{"compound": "ScAl2Si", "space_group": "P4/mmm", "system": "Sn substituting for Al, 1 in 16", "method": "HSE06", "electronic density of states near the Fermi level (within about 0.4 eV) [states/eV per atom]": 0.330}
{"compound": "CoPd6Zn", "space_group": "P4/mmm, tetragonal", "system": "neutral missing Zn atom, 32-atom supercell, elemental reference states", "method": "PET-OMat-S (machine-learned potential)", "formation enthalpy [eV]": 2.35}
{"compound": "(010) HPbOI surface", "space_group": "Pnma, orthorhombic", "system": "4.2 Å thick film", "method": "PBEsol", "conduction band minimum below the vacuum level [eV]": 2.78}
{"compound": "AlInBi4Se8", "space_group": "P2/m", "method": "HSE06", "computed electronic band gap [eV]": 0.00}
{"compound": "Mo2STe3", "space_group": "P3m1", "system": "neutral Mo vacancy (site 4 of 4), 36-atom cell, from the pure elements", "method": "r2SCAN", "remark": "doubtful: it includes the strain energy of another functional's geometry", "formation enthalpy [eV]": 3.42}
{"compound": "Ti3Ni13", "space_group": "P-6m2, hexagonal", "system": "Co-for-Ni substitution (next to 8 Ni and 4 Ti), 1 in every 39 substituted", "method": "r2SCAN", "electronic density of states near the Fermi level (within about 0.4 eV) [states/eV per atom]": 0.767, "near-EF spin polarization [%]": -55.34, "total spin magnetic moment of the cell [μ_B]": 11.09, "maximum spin magnetic moment on a single atom [μ_B]": 1.328}
{"compound": "PdSeI2", "space_group": "P21/m, monoclinic", "method": "r2SCAN+D3(BJ)", "lattice parameter along the a axis [Å]": 6.780, "lattice constant b [Å]": 3.849, "c lattice constant [Å]": 9.214, "density [g/cm^3]": 6.448, "mean distance to the closest neighbouring atom [Å]": 2.680, "average nearest-neighbor distance around Se (CN = 3) [Å]": 2.537}
{"compound": "MgZnGaAl2", "space_group": "I4mm, tetragonal", "method": "HSE06", "electronic density of states near the Fermi level (within about 0.4 eV) [states/eV per atom]": 0.201}